Computed values

m-phase Hf₀.₅Zr₀.₅O₂ (P21/c) containing gallium at 6.25% and phosphorus at 6.25% of all cations, fully relaxed, single Hf₁₄Zr₁₄Ga₂P₂O₆₄ SQS | r²SCAN (remark: not checked against measurements) | total energy difference with respect to the polar Pca2_1 polymorph -62.8 meV per formula unit
La-doped, O-deficient tetragonal Hf₀.₂₅Zr₀.₇₅O₂ (P42/nmc) with La on 6.25% of cation sites and compensating vacancies on 1.56% of O sites, fully relaxed, single Zr₂₃Hf₇La₂O₆₃ SQS | HSE06 on r2SCAN+rVV10 geometries (remark: the same calculation in r2SCAN+rVV10 missed its lab check) | total energy difference with respect to the polar Pca2_1 polymorph 11.7 meV per formula unit
ZrO₂ in the monoclinic P21/c phase, V substituting on 3.12% of cation sites and N on 1.56% of anion sites, fully relaxed, single Zr₃₁VO₆₃N SQS | GGA-PBEsol (remark: not checked against measurements) | total energy difference with respect to the polar Pca2_1 polymorph -52.5 meV per formula unit
tetragonal P42/nmc phase of HfO₂ with La (12.5% of cation sites) and Si (6.25% of cation sites), charge-balanced by vacancies on 3.12% of the O sublattice, fully relaxed, single Hf₂₆La₄Si₂O₆₂ SQS | r²SCAN (remark: the same calculation in r2SCAN+rVV10 missed its lab check; the tetragonal cell is distorted, and is tetragonal only on average) | total energy difference with respect to the polar Pca2_1 polymorph -45.2 meV per formula unit
antipolar orthorhombic (Pbca) Hf₀.₅Zr₀.₅O₂ with La on 6.25% of cation sites, compensating vacancies on 1.56% and uncompensated vacancies on 3.12% of O sites, fully relaxed, single Hf₁₅Zr₁₅La₂O₆₁ SQS | r2SCAN+rVV10 (remark: not checked against measurements) | total energy difference with respect to the polar Pca2_1 polymorph -9.4 meV per formula unit
antipolar orthorhombic (Pbca) HfO2 with C on 3.12% of the anion sites and compensating vacancies on 3.12% of the O sites, stress-free, Hf32C2O60 cell | r2SCAN+rVV10 (remark: not checked against measurements) | total energy difference with respect to the polar Pca2_1 polymorph -41.9 meV per formula unit
barium and molybdenum co-doped tetragonal-phase HfO₂ (P42/nmc), at 6.25% and 6.25% of cation sites, respectively, fully relaxed, single Hf₂₈Ba₂Mo₂O₆₄ SQS | r2SCAN+rVV10 (remark: this method missed its lab check; the tetragonal cell is distorted, and is tetragonal only on average) | total energy difference with respect to the polar Pca2_1 polymorph -15.4 meV per formula unit
silicon and cerium co-doped tetragonal-phase HfO₂ (P42/nmc), at 6.25% and 6.25% of cation sites, respectively, fully relaxed, single Hf₂₈Si₂Ce₂O₆₄ SQS | LDA (remark: the same calculation in r2SCAN+rVV10 missed its lab check; the tetragonal cell is distorted, and is tetragonal only on average) | total energy difference with respect to the polar Pca2_1 polymorph -56.2 meV per formula unit